compound, system, method, remark, QTAIM charge of the attacked As center [e], atoms-in-molecules (AIM) net charge of the leaving arsenic [e], QTAIM charge of the molecule's O atom [e], Bader charge on the transferred H atom [e]
As2Se3 in the amorphous state, "reaction As-As + H2O → As-OH + H-As of one molecule with one As-As bond, at one 2.48 Å bond picked as typical, with the attacked As bonded to 2 Se and 1 As, and the leaving As to 2 Se and 1 As at angles of 87° and 88° to the bond, in the product", r2SCAN+rVV10, a learned potential made the glass, 0.95, 0.58, -1.21, -0.23